{"formula": "amorphous SiO2 capacitor with TiN(001) electrodes and 1.7 excess O atoms per nm²", "case": "Ti atom (bonded to 1 O at 1.84 Å and 5 N at 2.10 to 2.22 Å; bonded to the added O; in the electrode's outer plane) at interstitial O (1.8 Å into the amorphous SiO2 from the electrode's outer plane) in a stack", "xc": "LAK ΔSCF on r²SCAN geometries", "remark": "atoms' shifts narrowly missed their lab check; one small model of the interface", "core-level Ti 2p3/2 binding energy (from the Fermi level, calibrated to one measured line) [eV]": 455.81, "core-level Ti 2p binding-energy shift (relative to the mean line inside the electrode without the defect) [eV]": 0.84}
{"formula": "clean TiN(100)", "case": "surface Ti atom (bonded to 5 N, and to C of the adsorbate; 0.1 Å above the adsorbate-free surface's top heavy atom; one of 2 alike) beside the adsorbed product of the step ZnEt* → Zn* + Et* (earlier: ZnEt2 dissociates at its bond to Et), surface coverage 0.86 nm⁻²", "xc": "PBEsol ΔSCF on r²SCAN+rVV10 geometries", "remark": "its lab check passed, but had no case like this; its calibration, in a metal, may not carry over; the product may have lower forms", "core-level Ti 2p3/2 binding energy (from the Fermi level, calibrated to one measured line) [eV]": 455.00}
{"formula": "hydroxylated anatase TiO2 (001) facet with 4.7 singly coordinated OH groups per nm²", "case": "surface Ti atom (bonded to 6 O; 1.4 Å below the adsorbate-free surface's top heavy atom; one of 2 alike) beside intact adsorbed HfF4, surface coverage 0.78 nm⁻²", "xc": "r²SCAN ΔSCF on r²SCAN+rVV10 geometries", "remark": "its lab check passed, but had no case like this; the real surface's full reconstruction is left out; its calibration, in a metal, may not carry over; less sure for a transition metal in a compound", "core-level Ti 2p3/2 binding energy (from the vacuum level of the adsorbate-free surface, calibrated to one measured line) [eV]": 463.42}
{"formula": "bare C54-TiSi2(001)", "case": "Ti atom (bonded to 4 N, and to 2 Si of the surface) of intact adsorbed Ti(NMe2)4, coverage 0.64 per nm²", "xc": "RPBE ΔSCF on r²SCAN+rVV10 geometries", "remark": "its lab check passed, but had no case like this; the thin slab distorts; the surface is metastable, as it has a lower form; partly dissociated, with a bond stretched by over 18%; its calibration, in a metal, may not carry over; less sure for a transition metal in a compound", "core-level Ti 2p3/2 binding energy (from the Fermi level, calibrated to one measured line) [eV]": 454.98}
{"formula": "TiN(111)/orthorhombic Hf0.5Zr0.5O2/TiN(111) stack with 5.6 additional O atoms per nm²", "case": "Ti atom (bonded to 3 N at 2.00 to 2.09 Å, 1 F at 2.12 Å and 1 O at 2.19 Å; bonded to the added F; in the electrode's outer plane that the polarization points away from) at interstitial F (2.1 Å into the orthorhombic Hf0.5Zr0.5O2 from the electrode's outer plane that the polarization points away from) in a stack", "xc": "r²SCAN ΔSCF", "remark": "atoms' shifts narrowly missed their lab check; one small model of the interface; the oxide has a head-to-head domain wall", "core-level Ti 2p3/2 binding energy (from the Fermi level, calibrated to one measured line) [eV]": 454.99, "core-level Ti 2p binding-energy shift (relative to the mean line inside the electrode without the defect) [eV]": -0.16}
{"formula": "pristine Ti(0001)", "case": "surface Ti atom (bonded to 9 Ti, and to C and Co of the adsorbate; 0.2 Å above the adsorbate-free surface's top heavy atom) beside the adsorbed product of the step CoCp(CO)2 → Co(C5H5)(CO)* + CO*, surface coverage 0.84 nm⁻²", "xc": "RPBE ΔSCF on r²SCAN+rVV10 geometries", "remark": "its lab check passed, but had no case like this; the product may have lower forms", "core-level Ti 2p3/2 binding energy (from the Fermi level, calibrated to one measured line) [eV]": 453.76, "core-level Ti 2p3/2 binding-energy shift (relative to the substrate's own line) [eV]": 0.02}
{"formula": "metal-insulator-metal stack of amorphous HfO2 and amorphous SiO2 with TiN(001) electrodes (oxygen excess of 1.7 nm⁻²)", "case": "Ti atom (bonded to 5 N at 2.05 to 2.13 Å; 2.2 Å from the defect's centre; 4.2 Å into the electrode from the electrode's outer plane against the amorphous HfO2) at an N vacancy (4.2 Å into the electrode from the electrode's outer plane against the amorphous HfO2) in a stack", "xc": "r²SCAN ΔSCF", "remark": "atoms' shifts narrowly missed their lab check; one small model of the interface; the stack has a lower, rebuilt form", "core-level Ti 2p3/2 binding energy (from the Fermi level, calibrated to one measured line) [eV]": 454.89, "core-level Ti 2p binding-energy shift (relative to the mean line inside the electrode without the defect) [eV]": -0.24}